Simulation summary

Within r2SCAN+rVV10, a neutral B atom on In's site in In-adatom-stabilized clean InN(0001)-(2×2) surface (1.30 nm² cell) (remark: this method missed its lab check) is found to have a segregation energy from the fifth atomic layer to the top atomic layer (a threefold site) (negative if favourable) of -1.40 eV.